First-principles data

* Ti2CS MAX phase: r²SCANh heat of formation -1.44 eV atom⁻¹
* intermetallic Rh2Ir2Pt in P-3m1: r²SCAN V_zz at the Ir nucleus 1.28 ×10²¹ V/m², EFG asymmetry parameter η at the Ir site 0.00, absolute value of the nuclear quadrupole coupling constant of iridium 25.2 MHz, highest-frequency Ir NQR line 12.6 MHz, V_zz at the Pt nucleus 4.31 ×10²¹ V/m², EFG asymmetry parameter η at the Pt site 0.00
* manganese titanium nitride (MnTiN2) in Pnma: r²SCAN+SOC orbital magnetic moment of manganese with spins along c -0.003 μ_B, Mn orbital magnetic moment (spin quantization axis along a) -0.004 μ_B
* CuSi2P3 in Imm2: r²SCAN rms displacement of P along the a axis at 298 K 0.079 Å, b-axis RMS displacement of P at 298 K 0.074 Å, √⟨u_c²⟩ of P at 298 K 0.076 Å